DFT results

Formula & Functional & Remark & ΔE for moving the solute from its most stable bulk Rh site to the segregation site (negative = downhill) [eV] \\
\hline
Pd diffusing along the Σ11 (113)[1$\bar{1}$0] STGB of fcc Rh & GGA-PBEsol & the same calculation in r2SCAN missed its lab check & -0.16 \\